Simulation summary

According to r2SCAN+rVV10, RuO₄ on clean β-Ga₂O₃(010) (molecular adsorption, coverage 0.73 nm⁻²) (remark: the gap nearly closes, so it's sensitive to the cell and method; the surface is metastable, as it has a lower form) has a shortest bond from adsorbate Ru to surface O of 2.28 Å, a shortest bond from adsorbate O to surface Ga of 1.91 Å and a largest Ru-O bond length change upon adsorption of 0.117 Å.